Simulation summary

Q: What does r²SCAN on r²SCAN+rVV10 geometries give for an O atom (bonded to C, and to Si of the surface) of intact adsorbed EtCOOH on dried amorphous SiO2, with strained, exposed Si and 1.4 free OH per nm² (coverage 0.69 per nm²) (remark: one small patch, and a learned potential made the glass; the surface is metastable, as it has a lower form; at best metastable, as a reacted form is lower)?
A: The initial-state Bader charge of O (no core hole) is -1.35 e, the q<sub>Bader</sub>(O) with the core hole (hole charge included) is -0.77 e and the change in adsorbate Bader electron population from the ground state to the core-hole state (overestimates electron transfer) is 0.15.